Computed values

[SOGGA] CaAuMg3 (I4mm): mean density of states in a window of roughly ±0.2 eV centred on EF = 0.568 states/eV per atom
[LDA] Sc3TaCo4 (P4/mmm), (001) plane strained biaxially by +2%: mean density of states in a window of roughly ±0.2 eV centred on EF = 0.983 states/eV per atom
[r²SCAN] Ni2CuSn4 (R-3m), (0001) plane strained biaxially by +1%: mean density of states in a window of roughly ±0.2 eV centred on EF = 0.328 states/eV per atom, E_strained − E_unstrained = 1.891 meV atom⁻¹, mean biaxial stress (tension positive) = 1.735 GPa
[HSE06] HfTi3O8 (Immm), -0.8% [100] uniaxial strain: d_max from O to its first coordination shell = 2.065 Å, average strain perpendicular to the loading direction = 0.268 %
[r²SCAN0] MgHg4S3Te2 (R3m): theoretical energy band gap = 0.49 eV
[GGA-PBEsol] InB3P4 (Cm): average volume per atom = 18.1 A^3/atom
[GGA-PBEsol] Cu2CrGeSe4 (I-42m), (001) plane strained biaxially by -3%: strain perpendicular to the (001) plane = 4.955 %
[r²SCAN] Ag2AlFeCl6I2 (P1), spins alternating (010) planes: highest spin moment of any atom = 3.825 μ_B, relative energy vs. the run started from ferromagnetic order = -4.40 meV per Fe atom
[r²SCAN] Pd2Ni (Pnma), AFM, alternating (010) planes: ρ = 10.84 g/cm³, average distance from each atom to its closest neighbor = 2.593 Å
[GGA-PBEsol] RbCrS2O8 (P-3), [0001]–[1-100] shear strain: +1.2%: highest spin moment of any atom = 2.766 μ_B, E_strained − E_unstrained = 0.135 meV atom⁻¹, shear stress = 0.266 GPa
[WC] In2GaAlSe4 (I-4) (remark: doubtful: it includes the strain energy of another functional's geometry): heat of formation = -0.47 eV atom⁻¹
[AM05] BaCoC2O6 (R-3m), treated as non-magnetic (remark: doubtful: it includes the strain energy of another functional's geometry): E − E(FM start) = 695.1 meV per Co atom
[GGA-PBEsol] MgGeP2 (I-42d), +3% biaxial strain in the (001) plane: average volume per atom = 22.2 A^3/atom
[GGA-PBEsol] Zr5Mo (Cmmm), at 16 GPa: mean density of states in a window of roughly ±0.2 eV centred on EF = 1.271 states/eV per atom
[r²SCAN] Sc5Ir4Ga (P4/mmm): ρ = 10.37 g/cm³, average distance from each atom to its closest neighbor = 2.789 Å, cell length a = 3.234 Å, lattice parameter c = 16.28 Å, ⟨d⟩ from the Ir site to its 8 NNs = 2.793 Å
[r²SCAN] rock-salt barium oxide (Fm-3m), [001]–[110] shear strain: +4.5% (remark: doubtful): harmonic mean of the directional hole effective masses = 1.013 m_e
[HSE06] Hf6CO2 (P-31m): bulk modulus B = 179 GPa
[r²SCAN] Ag2CuInS4 (I-42m), (001) plane strained biaxially by +0.8%: strain perpendicular to the (001) plane = -1.158 %
[GGA-PBEsol] CsKNH5 (Cm) (remark: doubtful): effective mass of electrons = 0.96 m_e
[GGA-PBEsol] InGa3Al2N6 (C222): softest optical mode frequency at q = 0 (negative if unstable) = 145.3 cm⁻¹, average electronic part of the relative permittivity = 5.759, static refractive index n(0) averaged over directions = 2.400
[HSE06] Rb3NiO2 (P4_2/mnm), +2.25% strain along the [110] axis, no transverse cell relaxation: magnetic moment = 0.17 μB/atom
[LC-ωPBE] Ga5Al3TeSe7 (P3m1), -2.25% (0001) biaxial strain, out-of-plane dimension fixed: theoretical direct gap Eg,dir = 5.976 eV
[BEEF-vdW] Co2NiCu4 (P1) (remark: doubtful: it includes the strain energy of another functional's geometry): heat of formation = 0.12 eV atom⁻¹
[r²SCAN] titanium phosphide (TiP) (Fm-3m), cell parameters taken from ScP: bulk modulus B = 58 GPa